{"compound": "an extra Ge atom in amorphous WN", "system": "relaxed from the largest voids, mean over sites", "method": "r²SCAN", "remark": "a learned potential made the glass", "Bader charge of Ge (at the easiest hop's saddle) [e]": 0.54, "Bader volume of Ge (at the easiest hop's saddle) [Å³]": 14.2, "magnetic moment of Ge (at the easiest hop's saddle) [μB]": 0.0, "distance from Ge to its nearest atom (at the easiest hop's saddle) [Å]": 2.01}
{"compound": "rutile GeO2", "space_group": "P42/mnm", "system": "vacancy of Ge next to interstitial H, charge -3, atom: Ge with 6 O at 1.76 to 2.00 Å, 2.7 Å from the defect", "method": "r²SCAN", "Bader charge of Ge (ground state) [e]": 2.58, "change in the Bader charge of Ge (from the perfect crystal) [e]": 0.00}
{"compound": "bare Ge(100), with buckled dimers (p(2×2))", "system": "surface Ge atom (bonded to 3 Ge, and to Hf of the adsorbate; 0.3 Å below the adsorbate-free surface's top heavy atom) beside the adsorbed product of the step HfCl4 → HfCl3* + Cl*, coverage 0.78 per nm²", "method": "r2SCAN on r2SCAN+rVV10 geometries", "remark": "the product may have lower forms", "Bader charge of Ge (ground state) [e]": -0.28, "Bader charge of Ge (with the core hole, counting its charge) [e]": -0.56}
{"compound": "gallium mononitride", "space_group": "P6₃mc", "system": "Ge on N's site at the I1 stacking fault on (0001), charge -1", "method": "r²SCAN", "Bader charge of Ge (on the site nearest the fault plane) [e]": -0.80, "distance from Ge to its nearest atom (on the site nearest the fault plane) [Å]": 2.21, "Bader charge of Ge (far from the fault) [e]": -0.81, "distance from Ge to its nearest atom (far from the fault) [Å]": 2.21}
{"compound": "amorphous Ta₂N with one added Ge atom", "system": "relaxed from the largest voids, mean over sites", "method": "r²SCAN", "remark": "a learned potential made the glass", "Bader charge of Ge (at the easiest hop's saddle) [e]": -0.91, "Bader volume of Ge (at the easiest hop's saddle) [Å³]": 18.4, "magnetic moment of Ge (at the easiest hop's saddle) [μB]": 0.0, "distance from Ge to its nearest atom (at the easiest hop's saddle) [Å]": 2.33}
{"compound": "amorphous Ta₃₆Si₁₄N₅₀ with one added Ge atom", "system": "relaxed from the largest voids, mean over sites", "method": "r²SCAN", "remark": "a learned potential made the glass", "Bader charge of Ge (at the easiest hop's saddle) [e]": -0.15, "Bader volume of Ge (at the easiest hop's saddle) [Å³]": 17.9, "magnetic moment of Ge (at the easiest hop's saddle) [μB]": 0.0, "distance from Ge to its nearest atom (at the easiest hop's saddle) [Å]": 2.11}
{"compound": "wolfram", "space_group": "Im3̄m", "system": "Ge on W's site at the coherent twin boundary on (112)", "method": "r²SCAN", "Bader charge of Ge (on the site nearest the fault plane) [e]": -0.42, "distance from Ge to its nearest atom (on the site nearest the fault plane) [Å]": 2.765, "Bader charge of Ge (far from the fault) [e]": -0.43, "distance from Ge to its nearest atom (far from the fault) [Å]": 2.766, "relaxation volume (far from the fault) [Å³]": -1.5}
{"compound": "copper", "space_group": "Fm3̄m", "system": "cleavage through a sheet of Ge on Cu sites in the (111) plane, 4.52 Ge per nm² or 1 per 4 primitive cells of the plane, neutral cell, cut between atomic planes 2.06 Å apart, with Ge in the crystal before cleaving", "method": "r²SCAN", "Bader charge of Ge [e]": 0.00, "shortest Ge-Cu distance [Å]": 2.527, "expansion normal to the sheet [Å]": 0.10}
{"compound": "Ru", "space_group": "P63/mmc", "system": "Ge on Ru's site at the I2 stacking fault on (0001)", "method": "r²SCAN", "Bader charge of Ge (on the site nearest the fault plane) [e]": 0.13, "distance from Ge to its nearest atom (on the site nearest the fault plane) [Å]": 2.703, "Bader charge of Ge (far from the fault) [e]": 0.18, "distance from Ge to its nearest atom (far from the fault) [Å]": 2.661, "relaxation volume (far from the fault) [Å³]": 1.0}
{"compound": "zinc-blende SiGe", "space_group": "F-43m", "system": "vacancy of Si next to interstitial H, an ordered alloy, charge +1, atom: Ge with 3 Si at 2.38 to 2.42 Å, 2.3 Å from the defect", "method": "r²SCAN", "remark": "leaves out electrons in basins with no nucleus", "Bader charge of Ge (ground state) [e]": -0.24}
{"compound": "monoclinic gallium sesquioxide", "system": "pair made of the gallium vacancy and a germanium atom occupying a gallium lattice site (V_Ga–Ge_Ga), charge -2, on the Ga site with 4 O at 1.84 to 1.87 Å, atom: Ge with 6 O at 1.85 to 1.94 Å, part of the defect", "method": "r²SCAN", "Bader charge of Ge (ground state) [e]": 2.51}
{"compound": "amorphous SiO₂ with one added Ge atom", "system": "charge 0, mean over cells", "method": "r²SCAN", "remark": "a learned potential made the glass", "Bader charge of Ge (at the transition state of migration) [e]": 0.54, "net spin moment (at the transition state of migration) [μB]": 0, "distance from Ge to its nearest atom (at the transition state of migration) [Å]": 2.15, "strain energy of the glass (at the transition state of migration) [eV]": 4.28}
{"compound": "gaseous germanium tetrachloride (GeCl4)", "system": "Ge atom (bonded to 4 Cl), isolated molecule", "method": "r2SCAN on r2SCAN+rVV10 geometries", "Bader charge of Ge (ground state) [e]": 1.93, "Bader charge of Ge (with the core hole, counting its charge) [e]": 1.96}
{"compound": "amorphous TaN with one added Ge atom", "system": "relaxed from the largest voids, mean over sites", "method": "r²SCAN", "remark": "a learned potential made the glass", "Bader charge of Ge (at rest) [e]": -0.47, "Bader volume of Ge (at rest) [Å³]": 18.5, "magnetic moment of Ge (at rest) [μB]": 0.0, "distance from Ge to its nearest atom (at rest) [Å]": 2.42}
{"compound": "c-diindium trioxide", "system": "pair made of a germanium atom occupying an indium lattice site and a carbon atom occupying an oxygen lattice site (Ge_In–C_O), charge +3, on the In site with 6 O at 2.13 to 2.23 Å, atom: Ge with 2 O at 1.89 to 1.91 Å and 1 C at 1.96 Å, part of the defect", "method": "r²SCAN", "Bader charge of Ge (ground state) [e]": 1.22}
{"compound": "carborundum", "space_group": "P6₃mc", "system": "Ge on C's site at the triple Shockley stacking fault (5,3) on (0001), 4H polytype, Zhdanov numbers counted towards the Si face, charge 0", "method": "r2SCAN (VASP)", "Bader charge of Ge (on the site nearest the fault plane) [e]": -1.9, "shortest Ge-Si distance (on the site nearest the fault plane) [Å]": 2.163, "displacement of Ge off its site (on the site nearest the fault plane) [Å]": 0.02, "Bader charge of Ge (far from the fault) [e]": -1.9, "shortest Ge-Si distance (far from the fault) [Å]": 2.163, "displacement of Ge off its site (far from the fault) [Å]": 0.02}
{"compound": "bare RuAl(110)", "system": "Ge atom (in GeH2; bonded to 2 H, and to 2 Ru of the surface) of reacted GeH4 (split into GeH2 (on Ru) and 2 × H (on Ru)), coverage 1.00 per nm²", "method": "r2SCAN on r2SCAN+rVV10 geometries", "remark": "other products may be lower", "Bader charge of Ge (ground state) [e]": 0.67, "Bader charge of Ge (with the core hole, counting its charge) [e]": 0.41, "adsorbate's gain of Bader electrons with the core hole (which overstates the charge transfer)": 1.08}
{"compound": "bare Rh(111)", "system": "Ge atom (bonded to 3 Rh of the surface) of reacted GeCl4 (split into Ge (on Rh) and 4 × Cl (on Rh)), coverage 1.01 per nm²", "method": "r2SCAN on r2SCAN+rVV10 geometries", "remark": "other products may be lower", "Bader charge of Ge (ground state) [e]": 0.47, "Bader charge of Ge (with the core hole, counting its charge) [e]": 0.29, "adsorbate's gain of Bader electrons with the core hole (which overstates the charge transfer)": 1.17}
{"compound": "α-Al2O3", "space_group": "R-3c", "system": "Ge on Al's site next to interstitial H, charge 0, atom: Ge with 1 H at 1.48 Å and 6 O at 2.02 to 2.04 Å, part of the defect", "method": "r²SCAN", "Bader charge of Ge (ground state) [e]": 2.21}
{"compound": "monoclinic zirconium(IV) oxide", "space_group": "P2₁/c", "system": "pair made of the oxygen self-interstitial and a germanium atom occupying a zirconium lattice site (Oᵢ–Ge_Zr), charge 0, on the O site with 4 Zr at 2.15 to 2.27 Å, atom: Ge with 5 O at 1.82 to 1.93 Å, part of the defect", "method": "r²SCAN", "Bader charge of Ge (ground state) [e]": 2.49}
{"compound": "bare NiAl(110)", "system": "Ge atom (in GeH3; bonded to 3 H, and to 2 Ni of the surface) of reacted GeH4 (split into GeH3 (on Ni) and H (on Ni)), coverage 1.08 per nm²", "method": "r2SCAN on r2SCAN+rVV10 geometries", "remark": "other products may be lower", "Bader charge of Ge (ground state) [e]": 0.69, "Bader charge of Ge (with the core hole, counting its charge) [e]": 0.50, "adsorbate's gain of Bader electrons with the core hole (which overstates the charge transfer)": 0.90}
{"compound": "elemental tantalum", "space_group": "Im3̄m", "system": "Ge on Ta's site at the top of the slip by 1/2[1-11] on (110)", "method": "r²SCAN", "Bader charge of Ge (on the site nearest the fault plane) [e]": -1.11, "distance from Ge to its nearest atom (on the site nearest the fault plane) [Å]": 2.768, "Bader charge of Ge (far from the fault) [e]": -1.07, "distance from Ge to its nearest atom (far from the fault) [Å]": 2.868, "relaxation volume (far from the fault) [Å³]": -2.9}
{"compound": "additional Ge atom in F-doped silica glass (SiOF) with 7% F", "system": "charge 0, mean over cells' lowest sites", "method": "r²SCAN", "remark": "the glass is a bond-switching model", "Bader charge of Ge [e]": 0.88, "net spin moment [μB]": 0}
{"compound": "IrAl", "space_group": "Pm-3m", "system": "Ge on Al's site at the antiphase boundary on (110), with a shift of 1/2[1-11], after sliding sideways from the ideal structure", "method": "r²SCAN", "Bader charge of Ge (on the site nearest the fault plane) [e]": 0.53, "distance from Ge to its nearest atom (on the site nearest the fault plane) [Å]": 2.512, "Bader charge of Ge (far from the fault) [e]": 0.72, "distance from Ge to its nearest atom (far from the fault) [Å]": 2.572, "relaxation volume (far from the fault) [Å³]": 1.9}